{"compound": "wurtzite GaN", "space_group": "P63mc", "system": "C on N's site next to Li on Ga's site", "method": "HSE06", "remark": "C_N–Li_Ga(+3) can rearrange into a lower defect; C_N–Li_Ga can rearrange into a lower defect", "net spin moment (charge +3) [μB]": 0}
{"compound": "monoclinic HfO2", "space_group": "P21/c, #14", "system": "Cu(i)-Si(Hf) associate", "method": "HSE06", "net spin moment (charge +3) [μB]": 0, "net spin moment (charge +2) [μB]": 1, "net spin moment (charge +1) [μB]": 0, "net spin moment (charge 0) [μB]": 1, "net spin moment (charge -1) [μB]": 0}
{"compound": "diamond cubic Si", "system": "In(Si)-As(Si) associate", "method": "HSE06", "net spin moment (charge 0) [μB]": 0}
{"compound": "4H-SiC", "space_group": "P63mc, #186", "system": "V(Si)-Al(Si) associate", "method": "HSE06", "remark": "Al_Si–v_Si can rearrange into a lower defect", "net spin moment (charge -2) [μB]": 3}
{"compound": "α-quartz SiO2", "space_group": "P3221", "system": "C on Si's site next to S on O's site", "method": "HSE06", "remark": "C_Si–S_O can rearrange into a lower defect; the host may rearrange around C_Si–S_O(+2)", "net spin moment (charge +2) [μB]": 0}